Calculated properties

According to HSE06, S_B in AgBS2 (space group R3c) has a transition level above valence band (+1/0) of 1.11 eV, a transition level below conduction band (+1/0) of 1.93 eV, a transition level above valence band (0/-1) of 1.28 eV and a transition level below conduction band (0/-1) of 1.76 eV.
At the r2SCAN level, the (100) B2 PdIn surface (outermost layer a half layer of In, subsurface Pd) shows a surface energy of 1.25 J/m².
According to r2SCAN, the (001) La5MgRe3O16 surface (space group P-1) (outermost layer a half layer of La, subsurface O) has a surface energy of 1.36 J/m².
According to HSE06, V_Ga in Ga3AlN4 (space group P-43m) (remark: further charges may be stable) has a transition level above valence band (-1/-2) of 2.28 eV, a transition level below conduction band (-1/-2) of 1.35 eV, a transition level above valence band (-2/-3) of 2.74 eV and a transition level below conduction band (-2/-3) of 0.89 eV.
At the r2SCAN+U level, InV3O8 (space group P1) shows an energy above hull of 88 meV/atom and a density of 4.41 g/cm³.
According to HSE06, Mg_Ti–H_i in anatase (TiO2) (remark: the host may rearrange around Mg_Ti–H_i(+1)) has a net spin moment (charge +1) of 0 μB.
According to r2SCAN+rVV10 with HSE06 band edges, Sn_Sb in hexagonal Rb3Sb has a transition level above valence band (+1/0) of 0.26 eV and a transition level below conduction band (+1/0) of 0.39 eV.
According to r2SCAN with HSE06 band edges, C on O's site in In2O3 (space group Pbcn) (site 8d at 0.15 0.39 0.4) (remark: further charges may be stable) has a transition level above valence band (+4/+3) of 2.25 eV, a transition level below conduction band (+4/+3) of 0.22 eV, a transition level above valence band (+3/+2) of 2.35 eV, a transition level below conduction band (+3/+2) of 0.12 eV, a transition level above valence band (+2/+1) of 2.42 eV and a transition level below conduction band (+2/+1) of 0.06 eV.
According to r2SCAN, the (111) CoBe5 surface (space group F-43m) (outermost layer 3 Be, subsurface Co) has a work function of 4.59 eV.
According to r2SCAN, the (001) orthorhombic Sr2Ge surface (space group Pnma) (outermost layer Sr, subsurface Ge, from the bulk band edges) has an electron affinity of 1.77 eV.
At the r2SCAN+rVV10 on a learned potential's paths level, Mg migration by the vacancy mechanism in MgCdTe2 (space group Pmc21) (charge: 2, path: the easiest that leads in all three directions) shows a migration barrier in all three directions by its own sites alone of 1.98 eV.
At the r2SCAN with HSE06 band edges level, O_i in CuNbO3 (space group C2/m) (remark: further charges may be stable) shows an emission width at 300 K (electron capture at charge -1) of 0.44 eV.
At the HSE06 level, C_Si–V_Si in β-Si3N4 (remark: C_Si–v_Si(+2) can rearrange into a lower defect; the host may rearrange around C_Si–v_Si(+2); C_Si–v_Si(+1) can rearrange into a lower defect; the host may rearrange around C_Si–v_Si(+1); C_Si–v_Si can rearrange into a lower defect) shows a transition level above valence band (+2/+1) of 0.12 eV and a transition level below conduction band (+2/+1) of 5.65 eV.
At the r2SCAN level, the (110) MnPdSb4 surface (space group P2/m) (outermost layer 2 Sb, subsurface MnPd) shows a moment within spheres of topmost atoms (Mn) of 3.70 μB.
At the r2SCAN level, the (110) surface of Cr5Ge3 (space group I4/mcm) (ending in 2 Ge over Cr2Ge) shows a work function of 4.80 eV.
According to r2SCAN with HSE06 band edges, Ti_Ta in Ta2Ni3S8 (space group Pbam) has a transition level above valence band (0/-1) of 0.21 eV and a transition level below conduction band (0/-1) of 0.88 eV.
At the HSE06 level, Hf on Zr's site next to a vacancy of Zr in monoclinic ZrO2 (space group P21/c) (remark: the host may rearrange around Hf_Zr–v_Zr(-1); Hf_Zr–v_Zr can rearrange into a lower defect) shows a net spin moment (charge -1) of 1 μB.
According to r2SCAN, a dilute Al solute in AlB2-type MnB2 (space group P6/mmm) (remark: it replaces Mn) has a heat of solution at saturation of 0.87 eV and a change of volume of 2.1 Å³ per solute atom.
According to r2SCAN+rVV10, NbIrSe4 (space group Pmn21) has a nearest neighbours (Nb–Se) of 2.46 Å and a nearest neighbours (Ir–Se) of 2.50 Å.
At the r2SCAN+rVV10 level, a random solid solution of Ta0.238Nb0.762Te2 (space group C2/m) shows a volume of 26.7 Å³ per atom.
At the r2SCAN+U level, the (100) RbVF4·2H2O surface (space group C2/c) (outermost layer a half layer of Rb, subsurface H) shows a moment within spheres of topmost atoms (V) of 1.51 μB.
According to r2SCAN with HSE06 band edges, interstitial Li in Mg2C (space group Fm-3m) (in the growth that favours it most) has a formation energy with Fermi level at valence band top (charge +1) of 0.42 eV and a formation energy with Fermi level at valence band top (charge 0) of 1.80 eV.
At the r2SCAN level, the (001) surface of CuCr2O4 (space group I41/amd) (ending in half a plane of Cu over Cr2O4) shows a work function of 4.83 eV.
According to r2SCAN, the (0001) Ti4AlC3 surface (space group P6_3/mmc) (outermost layer Al, subsurface Ti) has a work function of 4.30 eV.
According to r2SCAN+rVV10 with HSE06 band edges, C_P in Ca6Bi2AsP (space group P2_1/c) (in the growth that favours it most) (remark: further charges may be stable) has a formation energy with Fermi level at valence band top (charge 0) of 2.49 eV and a formation energy with Fermi level at valence band top (charge -1) of 3.10 eV.
According to HSE06, B_N–Be_B in h-BN (space group P6_3/mmc) has a binding energy (positive if they attract) (Fermi level at mid-gap) of 0.13 eV, a binding energy (positive if they attract) (Fermi level at the conduction band's bottom) of -1.93 eV and a binding energy (positive if they attract) (between neutral defects) of 2.22 eV.
According to HSE06, the (112) delta-GeS2 surface (outermost layer 0.5 S (out of 5 S), subsurface Ge, 4.5 S (out of 5 S) and 3 S, from the bulk band edges) has an ionization energy of 7.55 eV.
According to r2SCAN, Ga_As–Si_As in GaAs has a binding energy (positive if they attract) (Ga_As(+1) + Si_As(-1) → Ga_As–Si_As(0)) of 0.36 eV, a binding energy (positive if they attract) (Ga_As(0) + Si_As(-1) → Ga_As–Si_As(-1)) of 0.18 eV, a binding energy (positive if they attract) (Ga_As(-1) + Si_As(-1) → Ga_As–Si_As(-2)) of -0.13 eV and a binding energy (positive if they attract) (Ga_As(-2) + Si_As(-1) → Ga_As–Si_As(-3)) of -0.54 eV.
According to r2SCAN, the (10-11) Sc3GaO6 surface (space group R-3) (outermost layer a half layer of Sc, subsurface O and ScO2, from the bulk band edges) has an ionization energy of 6.00 eV.
At the r2SCAN+rVV10 with HSE06 band edges level, V_Te in alpha-GaGeTe shows a zero phonon line (hole capture at charge -1) of 0.47 eV, a relaxation energy (hole capture at charge -1) of 0.41 eV, a mean phonon energy (hole capture at charge -1) of 10 meV, a lower bound on the Huang Rhys factor (hole capture at charge -1) of 39.3 and a classical barrier to nonradiative capture (hole capture at charge -1) of 0.00 eV.
According to r2SCAN, the (110) CoSn3 surface (space group Cmce) (outermost layer Sn, subsurface Sn and Co) has a surface energy of 0.72 J/m².
According to r2SCAN, the (100) surface of Ga2SnO4 (space group Ama2) (ending in half a plane of SnO over O) has an outer atoms move out from slab middle (Sn) of -0.21 Å and an outer atoms move out from slab middle (O) of 0.05 Å.